First-principles data

With PBEsol, we obtain for FeTe$_2$Zr$_6$ [P$\bar{6}$2m, #189] a density of states within about 0.4 eV of the Fermi level of 0.855 states/eV per atom.
With r2SCAN+SOC, we obtain for Nb$_\text{Ti}$ in h-Al$_2$Ti (on 1 of 12 sublattice sites) a density of states within about 0.4 eV of the Fermi level of 0.423 states/eV per atom.
Calculations on Cl$_\text{I}$ in I$_2$InP$_2$V [P$\bar{6}$m2, #187] (on 1 of 8 sublattice sites) with PBE+D3(BJ) yield a density of states within about 0.4 eV of the Fermi level of 0.505 states/eV per atom.
Calculations on Cd substituting for Ag (next to 9 Ag and 3 Sn) in Ag2AuSn [P3m1] (12.5% Cd) with LDA (remark: doubtful) yield a density of states within about 0.4 eV of the Fermi level of 0.332 states/eV per atom.
Calculations on F$_\text{O}$ in ruthenium(IV) oxide [P4$_2$/mnm, #136] (on 1 of 16 sublattice sites) with PBEsol yield a density of states within about 0.4 eV of the Fermi level of 0.618 states/eV per atom.
Calculations on MoNbSe$_3$Te [P3m1, #156] (biaxially strained by +0.8% in the ordered crystal's own (0001) plane) with rev-vdW-DF2 (remark: doubtful) yield a density of states within about 0.4 eV of the Fermi level of 0.475 states/eV per atom.
Calculations on Nb$_\text{W}$ (site 1 of 2) in ordered W$_{0.75}$Mo$_{0.25}$Si$_2$ [P2/m, #10] (on 1 of 6 sublattice sites) with PBEsol yield a density of states within about 0.4 eV of the Fermi level of 0.184 states/eV per atom.
With PBEsol, we obtain for V$_\text{Hf}^{×}$ (site 2 of 4) in Hf$_8$N$_5$ [P$\bar{4}$m2, #115] (supercell of 26 atoms) a density of states within about 0.4 eV of the Fermi level of 0.442 states/eV per atom.